Within LAK on r2SCAN geometries, an In atom (bonded to 6 O; 3.04 Å from the defect) at interstitial H (charge +1; as a hydroxyl; nearest metals In at 2.6 Å, In at 2.6 Å, Ga at 2.6 Å, Ga at 2.7 Å and In at 3.0 Å) in a-In–Ga–Zn–O with cation ratio In:Ga:Zn = 3:2:1 (remark: such values missed their lab check, which had only other elements; a learned potential made the glass) is found to have a ¹¹⁵In nuclear quadrupole coupling constant (C_Q) of 86 MHz.
Within ωB97X-D3(BJ), the gas-phase oxidative addition Ru(PhEt) + PH3 → RuH(PhEt)(PH2) (PhEt: ethylbenzene) is found to have a P–H interatomic distance for the bond undergoing reaction in the second reactant of 1.42 angstrom, a Mayer bond order (MBO) of the reactive P–H bond in the second reactant of 0.98 and a Hirshfeld charge of the phosphorus atom in the second reactant of 0.02 e.
Within HSE06 on r2SCAN geometries, an O atom (bonded to 2 Ga and 1 Zn; 3.14 Å from the defect) at an O vacancy (charge 0; the missing O was bonded to 3 Ga; nearest metals Ga at 1.6 Å, Ga at 1.6 Å, Ga at 2.9 Å, Zn at 3.7 Å and Ga at 3.7 Å) in amorphous Ga-Zn mixed oxide with a molar Ga-to-Zn ratio of 5:1 (remark: such values missed their lab check; a learned potential made the glass) is found to have a ¹⁷O QCC (C_Q) of 6.08 MHz.
thermal ALD of Mo on Mo(111) from Mo(CO)6, then HCOOH (doses: 10 Pa for 2 s then 100 Pa for 10 s, with 5 s purges) was studied in a mean-field microkinetic model on rev-vdW-DF2 (worse than guessing on published processes) (remark: this model missed its lab check; the model has no sink for the precursor's carbon, so any that stays limits growth; saturation is unsure, as dense layers rebuild the surface; unlimited, CVD-like growth from an endless supply of gas, with solid C favoured; the precursor alone deposits more if its residues can form a compound), where its net growth per cycle (GPC) of Mo at 200 °C equals 110 atoms/nm², its net growth per cycle (GPC) of Mo at 300 °C equals 6000 atoms/nm² and its net growth per cycle (GPC) of Mo at 400 °C equals 9600 atoms/nm².
Vacancy-assisted Mn migration in Nb₂N (diniobium nitride) (space group P3̄1m) (replacing niobium, with a niobium-site vacancy as its partner) was studied in optB86b-vdW on r2SCAN geometries (remark: not checked against measurements; activation energies built on it missed their lab check), where its Em in the (001) plane equals 2.61 eV, its upper bound on the migration barrier for three-dimensional diffusion equals 3.18 eV and its maximum saddle-point energy of the dopant-moving jumps, with the lowest dopant–vacancy pair as zero equals 2.11 eV.
Within transition-state theory with Eckart tunneling on PBE0-D3(BJ)//ωB97X-D3(BJ), the gas-phase ligand exchange WH3Cl3 + SiH4 → WH4Cl2 + SiH3Cl (remark: not checked against measurements) is found to have a log10 rate constant (cm3 molecule-1 s-1, 100 °C, high-P limit) of -21.6, a log10 rate constant (cm3 molecule-1 s-1, 200 °C, high-P limit) of -19.8, a log10 rate constant (cm3 molecule-1 s-1, 300 °C, high-P limit) of -18.6 and a log10 rate constant (cm3 molecule-1 s-1, 400 °C, high-P limit) of -17.8.
Within r2SCAN on r2SCAN+rVV10 geometries, a (0001)-cut slab of B4 (wurtzite, P63mc) AlN with 2 cationic layers and vacuum on both sides (2×2 lateral supercell (A = 33 Å²), F⁻ anions added on the positive polar face and H⁺ cations on the negative one, 3 per face) (remark: not checked against measurements; sensitive to the arrangement of H) is found to have a vacuum level of the positively polarized surface relative to the negatively polarized surface of 3.09 eV.
a regular Hf-O bond near the interface of HfO₂ on Ge(001) (1.8 Å into the amorphous HfO2 from interface 1, the upper (001) face of Ge against HfO2, total charge 0, reaction: among the atoms of Hf-O + H2O, a step that breaks Ge-Ge, O-Hf, O-Hf, Hf-O and O-H and forms Ge-O, Hf-O, Hf-O and O-H) was studied in r2SCAN+rVV10 (remark: one path at one site in one model; an end point may not be fully relaxed; not checked against measurements), where its EFS − E(site⁰) − E(H₂O, gas) equals -1.79 eV.
Within optB88-vdW//rev-vdW-DF2, the dissociation of adsorbed CCCHCO into adsorbed CCHCC and O on Ir(100) (remark: the same calculation in rev-vdW-DF2 missed its lab check) is found to have an activation barrier relative to the adsorbed reactant of 1.23 eV.
Within rev-vdW-DF2 with spin-orbit coupling, 4-layer GaS with AbbA BccB CaaC BccB stacking (anion positions in capital letters, lowest atomic plane first) (remark: not checked against measurements) is found to have a share of the CBM partial charge density in layer 1 from the bottom of 21 %, a share of the CBM partial charge density in layer 2 from the bottom of 31 %, a share of the CBM partial charge density in layer 3 from the bottom of 29 % and a share of the CBM partial charge density in layer 4 from the bottom of 18 %.
Within r2SCAN, diffusion of the pair of substitutional Al and a vacancy on Ti sites along the Σ3 (111)[1-10] symmetric tilt grain boundary in rock-salt TiN (remark: not checked against measurements) is found to have a point-defect segregation energy from bulk TiN (negative if exothermic) of 0.07 eV.
Within optB88-vdW on rev-vdW-DF2 geometries, an ordered monolayer of the amine C8H19N (R-NH2 → RNH2*, R = octyl) on bare CoSi2(111), ending in a Si-Co-Si trilayer (5.47 molecules per square nanometre, with 2 in the computational cell) (remark: not checked against measurements; noisy by about 0.05 eV) is found to have a work function of the bare surface of 5.31 eV.
A C atom (in C6H18HfN3; bonded to 3 H and N; one of 2 alike) of the adsorbed product of the step N-Hf(NEtMe)3* + NH3 → N-Hf(NH2)(NEtMe)2* + HNEtMe (earlier: Hf(NEtMe)4 binds at N-H and loses NEtMe as HNEtMe) on β-Si₃N₄(0001) slab terminated by 6.0 NH₂ and 6.0 NH per square nanometer of surface (at a coverage of 0.67/nm²) was studied in PBEsol ΔSCF on r2SCAN+rVV10 geometries (remark: not checked against measurements; the product may have lower forms), where its core-level C 1s binding-energy shift relative to C bonded to 3 H and N in gaseous Hf(NEtMe)4, a mean over 4 such atoms equals -1.56 eV.
the aqueous cleavage of the Si-H bond of Si(OSiH3)3-H (a cluster model of silicon's native oxide) by HF with acetic acid (3 more waters included explicitly, 1 mol dm⁻³ etchant with its components already associated, proceeds associatively) was studied in ωB97M-V/C-PCM//B3LYP-D4 (remark: this method missed its lab check), where its Gibbs energy change ΔG for forming the prereaction complex from the separated reactants at 25 °C equals 36.6 kJ/mol.
Within HSE06, a near-interface Si dangling bond with three Si back-bonds at Al₂O₃/Si(001) (0.5 Å into the Si from interface 2, the lower (001) face of Si against Al2O3, total charge 0, reaction: Si-H → H in one of that atom's back bonds) (remark: one path at one site in one model; this method missed its lab check) is found to have a ΔE‡ (forward) of 1.69 eV, a back-reaction barrier, Eb,rev of 0.28 eV and an energy of reaction (final minus initial state) of 1.41 eV.
Within r2SCAN with a full core hole, an O atom (neighbours Ga at 1.83 Å (which has 4 O), Ga at 1.91 Å (5 O), In at 2.07 Å (6 O)) in amorphous In-Ga-Zn oxide (In:Ga:Zn = 2:1:1) (defect-free, quenched sample 6, 1 eV broadening, energy scale calibrated to ZnO's measured peak) (remark: such values missed their lab check; a learned potential made the glass) is found to have a photon energy at which the O K-edge absorption cross section first reaches 0.25 Mb of 532.43 eV, an O K-edge XAS intensity-weighted average energy (IWAE, 528–548 eV) of 538.81 eV, an O K-edge XAS peak position (1st of 3 peaks) of 534.6 eV, an energy position of oxygen K-edge XANES peak 2 of 3 of 536.5 eV and an O K-edge XAS peak energy E_peak (3rd of 3) of 540.1 eV.